First-principles data

Br6 Cs1 Sb1 Sn1 (112̄0) (P312), 7.4-Å-thick slab by HSE -> electron affinity 3.20 eV
Mg1 S3 Zn2 (Pmn2₁), N substitutional on S (next to 1 Mg and 3 Zn), 1 in every 12 substituted by r²SCAN -> lattice constant a 3.817 Å, lattice constant b 11.54 Å, lattice constant c 5.360 Å, mean distance from the doped site to its 4 nearest neighbours 1.984 Å, change in volume per atom -4.293 %
cubic CdSe (F4̄3m) by LDA -> hole mass (harmonic mean over directions) 0.114 m_e [experiment: CdSe (P63mc): hole mass = 0.6 m_e (density-of-states)]
ZrTi2MoN2 (P2/m) by HSEsol -> density of states within about 0.4 eV of the Fermi level 0.308 states/eV per atom
ScAlO₃ perovskite (Pnma) by DD-RSH-CAM -> calculated widest gap near the Fermi level 8.499 eV, calculated gap between filled and empty levels 8.499 eV
B1 P2 Ru3 Sc3 (P6̄2m) by SevenNet-0 (machine-learned potential) -> formation energy -1.09 eV/atom
Ta1 Ti1 W14 (Cmmm) by r2SCAN+SOC -> density of states within about 0.4 eV of the Fermi level 0.373 states/eV per atom
Fe1 N4 (P1̄), As substitutional on N (3-fold site), 1 in every 28 substituted by GGA-PBEsol -> density of states within about 0.4 eV of the Fermi level 0.340 states/eV per atom, largest spin moment on one atom 0.451 μB
Hf3 Si2 (P4/mbm) by HSE12s -> density of states within about 0.4 eV of the Fermi level 0.533 states/eV per atom
Mo4 Nb1 W5 (110) (P4/mmm), 4.5-Å-thick slab by HISS (remark: doubtful: it includes the strain energy of another functional's geometry) -> surface energy 3.56 J/m2
permingeatite (Cu₃SbSe₄), As substitutional on Cu (site 1 of 2), 1 in every 12 substituted by LDA -> density of states within about 0.4 eV of the Fermi level 0.416 states/eV per atom
Au1 Mg4 Pd2 Rh1 (R3̄m) by r²SCAN -> density of states within about 0.4 eV of the Fermi level 0.349 states/eV per atom
Br1 Ca2 Cl1 F1 H1 (I2₁2₁2₁) by optB88-vdW -> formation energy -2.63 eV/atom
Ni6CuIn5 (P-6m2), Pd substituting for Ni, 1 in 18 by GGA-PBEsol -> substitution energy -0.39 eV
Ag2 Sr1 Zn2 (100) (P4/nmm), 4.5-Å-thick slab by HSE (remark: doubtful) -> density of states within about 0.2 eV of the Fermi level 0.383 states/eV per atom
Ca2AgO6I (R3), Pd substituting for Ag, 1 in 4 by PET-OMat-S (machine-learned potential) -> substitution energy 1.19 eV
Sr2UCu2S5 (C2/m), (010) surface, 3.9 Å film by HSE -> electron affinity 2.40 eV
geikielite (MgTiO₃), (101̄1) surface plane, 12.5-Å-thick slab by r2SCAN+D3(BJ) -> calculated band gap 3.79 eV [experiment: bulk MgTiO3 (geikielite, R-3): band gap = 3.7 eV]
MnIr2Al3 (P4/mmm), Pb substituting for Al (8-fold site), 1 in 12 by MS-B86bl -> density of states within about 0.4 eV of the Fermi level 0.309 states/eV per atom, spin polarisation near the Fermi level -18.42 %, net spin moment of the cell 10.58 μB, largest spin moment on one atom 2.740 μB
Nb8RhCo2Sb4 (I-42m), neutral Sb vacancy, 30-atom cell, from the pure elements by SevenNet-0 (machine-learned potential) -> formation energy 1.71 eV
Ag8 In3 (110) (C2/m), 3.7-Å-thick slab by r²SCAN -> calculated band gap 0.00 eV
Ba1 Cd2 Cs2 S4 (C2/m) by MS-B86bl -> electron effective mass 0.34 m_e
Cd6Se5Te (Pm), As substituting for Se (site 3 of 5), 1 in 10 by r2SCAN+D4 (remark: doubtful) -> net spin moment of the cell 0.334 μB, largest spin moment on one atom 0.093 μB
S6 Sc5 (010) (C2/m), 16.3-Å-thick slab by vdW-DF3-opt2 -> calculated band gap 0.00 eV